Calculated properties

| formula | symmetry | system | functional | result |
|---|---|---|---|---|
| rhombohedral BiFeO3 | R3c | +3.6% shear strain between [0001] and [11-20] | r2SCAN | computed minimum direct energy gap 1.947 eV |
| Sr2NiAuAl4 | Amm2 | - | MACE-MPA-0 (machine-learned potential) | incompressibility 57 GPa |
| Cu2SO3 | P21/c | +1.6% biaxial strain in the (010) plane | mBJ | threshold energy for strong absorption (10 per micrometer) 2.856 eV; optical reflectivity at a wavelength of 589 nm 15.02 %; refractive index n (λ = 589 nm) 2.265; 589 nm extinction coefficient 0.003; refractive index n (λ = 193 nm) 1.517; 193 nm extinction coefficient 0.376 |
| Nb3Si2 | P4/mbm | - | SCAN | D(E) averaged from about 0.2 eV below to about 0.2 eV above E_F 0.622 states/eV per atom |